GGA-PBEsol gives the layered Ruddlesden-Popper perovskite Sr<sub>5</sub>Sn<sub>4</sub>O<sub>13</sub> (under stress-free conditions) (remark: not checked against measurements) a ΔE with respect to 4 SrSnO<sub>3</sub> in the perovskite structure + 1 SrO in the rock-salt structure of -142.9 meV per formula unit.